At the HSE06 on r²SCAN geometries level, an O atom (bonded to 2 In and 1 Ga; to 3 In and 1 Ga without the defect; 2.10 Å from the defect) at an O vacancy (charge +2; the missing O was bonded to 3 In and 1 Ga; nearest metals Ga at 1.8 Å, In at 2.1 Å, In at 2.1 Å, In at 2.6 Å and Ga at 3.8 Å) in amorphous InGaO_x (In/Ga = 2/1) (remark: such values missed their lab check; a learned potential made the glass; includes a lasting rearrangement of the glass) shows a ¹⁷O NMR quadrupolar coupling parameter C_Q of 5.73 MHz.

At the HSE06 on r²SCAN geometries level, an O atom (of a hydroxyl; neighbours Zn at 1.99 Å (which has 4 O), Zn at 2.01 Å (4 O), Zn at 2.04 Å (4 O); H at 0.971 Å; 0.97 Å from the defect) at interstitial H (charge +1; as a hydroxyl; nearest metals Zn at 2.5 Å, Zn at 2.5 Å, Zn at 2.6 Å, Ga at 3.1 Å and In at 3.6 Å) in a-InGaZnO (In:Ga:Zn = 1:3:6) (remark: such values missed their lab check; a learned potential made the glass; includes a lasting rearrangement of the glass) shows a ¹⁷O NMR quadrupolar coupling parameter C_Q of -6.50 MHz and an asymmetry parameter of the nuclear quadrupole interaction of 0.32.

At the LAK on r²SCAN geometries level, an O atom (bonded to 3 Ga; 3.48 Å from the defect) at an O vacancy holding one H (charge +1; as H on metal; the missing O was bonded to 2 Ga and 1 Zn; nearest metals Ga at 1.6 Å, Zn at 2.4 Å, Ga at 2.4 Å, Ga at 3.1 Å and Ga at 3.1 Å) in amorphous GaZnO_x (Ga/Zn = 2/1) (remark: such values missed their lab check; a learned potential made the glass) shows a ¹⁷O NMR quadrupolar coupling parameter C_Q of 5.21 MHz.

At the HSE06 on r²SCAN geometries level, an O atom (bonded to 3 In and 1 Zn; 3.68 Å from the defect) at interstitial H (charge -1; as a hydroxyl; nearest metals Zn at 2.5 Å, Zn at 2.6 Å, Zn at 2.6 Å, In at 2.7 Å and In at 2.8 Å) in amorphous In-Zn oxide (In:Zn = 2:1) (remark: such values missed their lab check; a learned potential made the glass; it may ionize in a larger cell; metals trap two of the electrons, and in HSE06 such forms are almost never as stable as charge +1) shows a ¹⁷O NMR quadrupolar coupling parameter C_Q of -2.15 MHz.

At the HSE06 on r²SCAN geometries level, an O atom (bonded to 4 In; 3.96 Å from the defect) at interstitial H (charge +1; as a hydroxyl; nearest metals In at 2.6 Å, In at 2.6 Å, In at 2.6 Å, In at 2.8 Å and In at 3.2 Å) in amorphous InGaO_x (In/Ga = 3/1) (remark: such values missed their lab check; a learned potential made the glass; includes a lasting rearrangement of the glass; the sign means little, as η is near 1) shows a ¹⁷O NMR quadrupolar coupling parameter C_Q of 1.44 MHz.

At the LAK on r²SCAN geometries level, an O atom (bonded to 2 In and 1 Zn; 2.64 Å from the defect) at interstitial H (charge -1; as a hydroxyl; nearest metals Ga at 2.3 Å, Zn at 2.6 Å, Ga at 2.6 Å, In at 2.8 Å and In at 2.8 Å) in a-InGaZnO (In:Ga:Zn = 2:1:3) (remark: such values missed their lab check; a learned potential made the glass; metals trap two of the electrons, and in HSE06 such forms are almost never as stable as charge +1; includes a lasting rearrangement of the glass) shows a ¹⁷O NMR quadrupolar coupling parameter C_Q of 5.85 MHz.

According to LAK on r²SCAN geometries, an O atom (bonded to 2 In and 1 Ga; 3.33 Å from the defect) at an O vacancy (charge +2; the missing O was bonded to 3 In and 1 Ga; nearest metals Ga at 2.3 Å, In at 2.6 Å, In at 2.6 Å, In at 2.6 Å and Zn at 2.7 Å) in a-InGaZnO (In:Ga:Zn = 4:1:1) (remark: such values missed their lab check; a learned potential made the glass) has a ¹⁷O NMR quadrupolar coupling parameter C_Q of 4.14 MHz.

At the r2SCAN meta-GGA level, an O atom (bonded to 3 Ga at 1.84 to 2.00 Å) in amorphous In-Ga-Zn oxide (In:Ga:Zn = 3:2:1) (defect-free, quenched sample 3) (remark: such values missed their lab check; a learned potential made the glass) shows a ¹⁷O NMR quadrupolar coupling parameter C_Q of 5.52 MHz and an asymmetry parameter of the nuclear quadrupole interaction of 0.34.

At the HSE06 on r²SCAN geometries level, an O atom (bonded to 1 In and 3 Zn; 2.81 Å from the defect) at an O vacancy with one H 3.0 Å away (charge -1; as H on metal; the missing O was bonded to 1 In and 3 Zn; the metals nearest to the vacant site are Zn at 1.4 Å, Zn at 1.5 Å, In at 2.1 Å, Zn at 2.5 Å and Zn at 3.2 Å) in amorphous InZnO_x (In/Zn = 1/3) (remark: such values missed their lab check; a learned potential made the glass; it may ionize in a larger cell; metals trap two of the electrons, and in HSE06 such forms are almost never as stable as charge +1) shows a ¹⁷O NMR quadrupolar coupling parameter C_Q of -3.71 MHz.

At the LAK on r²SCAN geometries level, an O atom (bonded to 1 Ga and 3 Zn; 3.61 Å from the defect) at an O vacancy (charge +2; the missing O was bonded to 3 Ga; nearest metals Ga at 1.8 Å, Ga at 2.2 Å, Ga at 2.5 Å, Zn at 2.9 Å and Zn at 3.8 Å) in amorphous Ga-Zn oxide (Ga:Zn = 1:1) (remark: such values missed their lab check; a learned potential made the glass; includes a lasting rearrangement of the glass) shows a ¹⁷O NMR quadrupolar coupling parameter C_Q of -1.13 MHz.

At the r2SCAN meta-GGA level, an O atom (of a hydroxyl; neighbours Ga at 1.89 Å (which has 5 O), Zn at 2.00 Å (4 O); H at 0.976 Å; 0.98 Å from the defect) at interstitial H (charge +1; as a hydroxyl; nearest metals Ga at 2.4 Å, Zn at 2.6 Å, Ga at 2.7 Å, Ga at 3.3 Å and In at 3.4 Å) in a-InGaZnO (In:Ga:Zn = 1:2:1) (remark: such values missed their lab check; a learned potential made the glass; the sign means little, as η is near 1) shows a ¹⁷O NMR quadrupolar coupling parameter C_Q of -6.05 MHz and an asymmetry parameter of the nuclear quadrupole interaction of 0.91.

At the HSE06 on r²SCAN geometries level, an O atom (bonded to 4 In; 2.73 Å from the defect) at an O vacancy with one H 2.8 Å away (charge -1; as H on metal; the missing O was bonded to 2 In and 1 Zn; the metals nearest to the vacant site are In at 1.8 Å, Zn at 1.9 Å, In at 2.5 Å, Zn at 2.7 Å and In at 3.6 Å) in amorphous InZnO_x (In/Zn = 5/1) (remark: such values missed their lab check; a learned potential made the glass; it may ionize in a larger cell; metals trap two of the electrons, and in HSE06 such forms are almost never as stable as charge +1) shows a ¹⁷O NMR quadrupolar coupling parameter C_Q of 2.26 MHz.